Simulation summary

NiBiAsO5 [P-1] by DD-r2SCANH => calculated maximum gap around the Fermi energy 4.768 eV, calculated E_LUMO − E_HOMO 4.768 eV, maximum spin magnetic moment on a single atom 1.772 Bohr magnetons
(110) cubic WMo2Cr surface [F-43m, cubic], 4.3 Å slab by r2SCAN (remark: doubtful) => E_surf 2.98 J m-2